Computed values

Crystal; Space group; Case; Functional; Remark; Result
Ni2Si3; P6_3/mmc; dilute limit of Pd doping; r2SCAN; -; "enthalpy of solution of Pd substituting for Ni -0.39 eV; E_sol(Pd_Ni) at the solubility limit 0.61 eV; change in supercell volume on replacing one nickel atom with palladium 7.4 Å3; binding energy between a vacancy and substitutional palladium on the nickel site 0.22 eV"
Ba2Hf3S8; C2/m; -; r2SCAN+rVV10; -; "density 5.07 g/cm^3; energy relative to competing phases 54 meV/atom; atomisation energy per atom 5.81 eV atom⁻¹"
Eu3CdO; Pm-3m; -; r2SCAN; -; "density 7.66 g/cm^3; energy relative to competing phases 0 meV/atom; atomisation energy per atom 3.50 eV atom⁻¹; electronic DOS g(EF) 1.29 per eV per atom"
PrZnSbO; P4/nmm; -; r2SCAN+rVV10; 4f moments left out; magnetic moment 0.00 μB/atom
LiBi3S5; C2/m; -; r2SCAN+rVV10; -; average volume per atom 23.9 Å³ per atom
Ta2Ni3Rh3; Pmmm; -; PBEsol; -; magnetic moment 0.00 μB/atom
Hf2CdBi2; I4/mmm; (001) surface; r2SCAN; -; γ_surf 0.05 J/m²
LaSbO4; P2_1/c; -; r2SCAN+rVV10; -; formation energy per atom -2.51 eV atom⁻¹
NaAcS2; R-3m; -; r2SCAN; -; "density 4.75 g/cm^3; energy relative to competing phases 8 meV/atom; atomisation energy per atom 4.73 eV atom⁻¹"
InGeTe; R-3m; -; HSE06; -; calculated electronic band gap 0.19 eV
Bi2Ge3Se6; R3m; -; r2SCAN+rVV10; -; magnetic moment 0.00 μB/atom
Ge4Se3S; Pmn2_1; C substituting for S; the study of a defect in DD-RSH-CAM (with r2SCAN's lattice and size correction); -; "EA − E_VBM of the defect (DD-RSH-CAM) 0.08 eV; DD-RSH-CAM depth of the defect's deepest level from the nearer band edge 0.08 eV"
CeB4; P4/mbm; (111) face; PBEsol; -; γ_surf 2.41 J/m²
Ga2SiTe; I-42d; -; r2SCAN+rVV10; -; magnetic moment 0.00 μB/atom
Sc4SiTe3; P2/c; -; r2SCAN+rVV10; -; formation energy per atom -1.25 eV atom⁻¹
Ba24VMo7O48; P1; -; r2SCAN; -; "shear elastic modulus 38 GPa; modulus of elasticity 101 GPa"
Cu2MgSiS4; Pmn2_1; -; a fit to the RPA's screening (on r2SCAN's bands); -; inverse screening length 1.28 Å⁻¹
Na3MoN3; Cc; -; the study of doping limits (r2SCAN, against HSE06's band edges); -; n-type doping limit below the CBM -0.79 eV
Ta6O; C2/m; -; r2SCAN; with most of the surface rearranged; "elongation ratio of the Wulff shape 1.03; degree of flatness of the equilibrium particle shape 1.037; largest {hkl} Wulff area fraction 15 %; mean surface energy of the equilibrium morphology 2.55 J/m²; formation energy E_f of 5 nm NPs -0.295 eV atom⁻¹; equilibrium morphology sphericity 0.95"
Bi7Ta3O18; P1; -; r2SCAN with spin-orbit coupling; -; energy gap from the r2SCAN meta-GGA with spin-orbit interaction 2.67 eV
Sr3Al2O6; I4/mmm; -; DD-r2SCANH with spin-orbit coupling; -; offset of the lowest direct gap above the band gap computed with DD-r²SCANH 0.16 eV
ScNb2Al4; I4/mmm; (112) face; PBEsol; -; γ_surf 1.91 J/m²
MgIn2SnO6; R3; -; an optimally tuned hybrid with spin-orbit coupling; -; calculated electronic band gap 4.12 eV
Hg2BeTe3; Cc; (101) face; HSE06, as a correction to r2SCAN+rVV10; -; "HSE06 depth of the valence band maximum below the vacuum level 5.33 eV; HSE06 electron affinity of the most stable surface 4.16 eV"